First-principles data

According to PBEsol, a neutral Al-on-As antisite (site 2 of 6) in Ga5AlAs6 [P3m1] (36-atom cell) has a calculated energy gap between occupied and unoccupied states of 0.000 eV. At the PBEsol0 level, As<sub>2</sub>CuO<sub>8</sub>Zn<sub>2</sub> [P-1] shows a calculated band-gap energy of 4.6 eV. At the r²SCAN level, the (100) surface of GaIn<sub>2</sub>Sb<sub>3</sub> [Imm2] (4.5-Å-thick slab) shows a calculated smallest valence-to-conduction band gap at the same k-point of 1.557 eV. At the r²SCAN+rVV10 level, N<sub>5</sub>Zr<sub>8</sub> [P-4m2] shows a density of electronic states g(E) within roughly 0.4 eV on either side of the Fermi level of 0.457 states/eV per atom. According to PBEsol, neutral aluminum on the phosphorus site (site 1 of 2) in ordered AlP<sub>0.6</sub>As<sub>0.4</sub> [I-4m2] (50-atom supercell) has a calculated energy gap between occupied and unoccupied states of 0.132 eV. At the r²SCAN level, a nanosheet of BiSbTe<sub>3</sub> shows an electron affinity of 4.2 eV. At the PBEsol level, Al<sub>3</sub>CoIrNi [P4mm] shows a formation enthalpy of -0.7 eV/atom. According to r²SCAN, a neutral vacant titanium site (site 1 of 4) in CN<sub>2</sub>Ti<sub>3</sub> [C2/m] (36 atoms per supercell, pure elements as reference) has an energy of formation of 4.1 eV. At the PBE level, S substituting for P in GaAl3P2Sb2 [P-4m2] (1 in 8) shows a unit-cell edge length a of 4.182 angstrom, a c-axis lattice parameter of 11.48 angstrom, a mean dopant-site bond length (CN = 4) of 2.491 angstrom and a relative change in mean atomic volume of 0.006 %. At the LAK level, an isolated sheet of Bi1 Ge1 Sb1 Te4 [No. 160] (2-layer stack) (remark: doubtful: so small a gap may close between the k-points) shows a calculated band-gap energy of 0.0 eV. Experiment gives bulk Bi1 Ge1 Sb1 Te4 (trigonal, R-3m) a band gap of 0.2 eV. According to HSEsol, indium on the germanium site in GeN<sub>4</sub>Si<sub>2</sub> [P2<sub>1</sub>/m] (sublattice concentration 1/4) (remark: doubtful) has a cell spin magnetic moment of 1 μ_B. According to PBE, the (010) surface of C2GeSi5 [Cm] (10.6 Å film) has a calculated band-gap energy of 0.0 eV.